Calculated properties

With DFT (r2SCAN), we obtain for orthorhombic intermetallic La6IrGa2 (Amm2, no. 38) an abs. cross section per particle volume (small sphere in water, 400–700 nm) of 17 μm²/μm³ and an abs. cross section per particle volume (small sphere in water, 700–1350 nm) of 4.6 μm²/μm³. Calculations on tetragonal intermetallic Pt2AgIn2 (P4/mbm, no. 127) with DFT (r2SCAN) yield an abs. cross section per particle volume (small sphere in water, 400–700 nm) of 20 μm²/μm³ and an abs. cross section per particle volume (small sphere in water, 700–1350 nm) of 5.8 μm²/μm³. With DFT (r2SCAN), we obtain for YPd7Bi2 (I4/mmm) an abs. cross section per particle volume (small sphere in water, 400–700 nm) of 15 μm²/μm³ and an abs. cross section per particle volume (small sphere in water, 700–1350 nm) of 5.4 μm²/μm³. Calculations on Y2PdAg6 (C2/m) with DFT (r2SCAN) yield an abs. cross section per particle volume (small sphere in water, 400–700 nm) of 24 μm²/μm³ and an abs. cross section per particle volume (small sphere in water, 700–1350 nm) of 6.2 μm²/μm³. With DFT (r2SCAN), we obtain for Nb2Be17 (R-3m) an abs. cross section per particle volume (small sphere in water, 400–700 nm) of 15 μm²/μm³ and an abs. cross section per particle volume (small sphere in water, 700–1350 nm) of 5.9 μm²/μm³. Calculations on tetragonal intermetallic Y2AuGa8 (P4/mmm, no. 123) with DFT (r2SCAN) yield an abs. cross section per particle volume (small sphere in water, 400–700 nm) of 11 μm²/μm³ and an abs. cross section per particle volume (small sphere in water, 700–1350 nm) of 3.4 μm²/μm³. With DFT (r2SCAN), we obtain for trigonal intermetallic Zn2Ga3 (P-3m1, no. 164) an abs. cross section per particle volume (small sphere in water, 400–700 nm) of 5.4 μm²/μm³ and an abs. cross section per particle volume (small sphere in water, 700–1350 nm) of 1.3 μm²/μm³. Calculations on Zr2ZnGa (P4/mmm) with DFT (r2SCAN) yield an abs. cross section per particle volume (small sphere in water, 400–700 nm) of 15 μm²/μm³ and an abs. cross section per particle volume (small sphere in water, 700–1350 nm) of 5.9 μm²/μm³. With r²SCAN+rVV10, we obtain for rhombohedral Ti2PS2 (R-3m, no. 166) an abs. cross section per particle volume (small sphere in water, 400–700 nm) of 13 μm²/μm³ and an abs. cross section per particle volume (small sphere in water, 700–1350 nm) of 8.1 μm²/μm³. With DFT (r2SCAN), we obtain for tetragonal intermetallic Zr8In (I4/mmm, no. 139) an abs. cross section per particle volume (small sphere in water, 400–700 nm) of 15 μm²/μm³ and an abs. cross section per particle volume (small sphere in water, 700–1350 nm) of 4.2 μm²/μm³. Calculations on monoclinic intermetallic BaCa5Au6 (P2/m, no. 10) with DFT (r2SCAN) yield an abs. cross section per particle volume (small sphere in water, 400–700 nm) of 34 μm²/μm³ and an abs. cross section per particle volume (small sphere in water, 700–1350 nm) of 7.0 μm²/μm³. Calculations on SrMgIn2 (P4/mmm) with DFT (r2SCAN) yield an abs. cross section per particle volume (small sphere in water, 400–700 nm) of 19 μm²/μm³ and an abs. cross section per particle volume (small sphere in water, 700–1350 nm) of 2.6 μm²/μm³.